First-principles data

Zr2Cu2GeSiP2 [P-4m2, No. 115], neutral germanium antisite on the silicon site, pure-element reservoirs, 32-atom supercell by HSE06 (remark: doubtful: it includes the strain energy of another functional's geometry) => formation energy 0.10 eV
CeNiB4 [I4/mmm, No. 139], neutral boron monovacancy (4-fold site), pure-element reservoirs, 24-atom supercell by r²SCAN => formation energy 2.88 eV
In2AlAsSb2 [P3m1, No. 156], neutral antimony monovacancy (site 3 of 4), pure-element reservoirs, 36-atom supercell by SCAN+rVV10 (remark: doubtful: it includes the strain energy of another functional's geometry) => formation energy 3.26 eV
HgZnS2 [Pm, No. 6], neutral sulfur interstitial, pure-element reservoirs, 24-atom supercell by SevenNet-0 (machine-learned potential) => formation energy 1.64 eV
Cd2SeTe [P3m1, No. 156], neutral hydrogen interstitial defect, pure-element reservoirs, 36-atom supercell by r2SCAN+D3(BJ)-ATM+SOC (remark: doubtful: it includes the strain energy of another functional's geometry) => formation energy 1.89 eV
CdGa5Al5O16 [Cm, No. 8], neutral oxygen monovacancy (site 4 of 12), pure-element reservoirs, 27-atom supercell by r2SCAN+D4 => formation energy 6.01 eV
GaBP2 [Pm, No. 6], neutral gallium antisite on the boron site (site 1 of 3), pure-element reservoirs, 24-atom supercell by r²SCAN => formation energy -0.65 eV
Hf4ZrC2N3 [I4mm], neutral C-on-N antisite (site 3 of 3), 50-atom cell, from the pure elements by PET-OMat-S (machine-learned potential) => formation energy 1.39 eV